DD-PBE0 gives diffusion of the B interstitial or interstitialcy along the Σ5 (310)[001] symmetric tilt grain boundary in diamond-cubic Si (charge 0) (remark: not checked against measurements; a filled level lies in the conduction band, so the defect's own charge may not be the cell's; its electronic state is unsure) an excess migration barrier over bulk for the easiest direction of 0.41 eV and a migration barrier in the easiest direction minus the bulk's, plus the segregation energy of -0.55 eV.
PBEsol gives diffusion of the pair of substitutional P and a vacancy on Ni sites along the (110) twin boundary in MnP-type NiSi (remark: not checked against measurements; a path might leave an antisite behind; the defect's lowest form includes an antisite, and might come apart) an excess migration barrier over bulk for the easiest direction of -0.37 eV and a migration barrier in the easiest direction minus the bulk's, plus the segregation energy of -1.09 eV.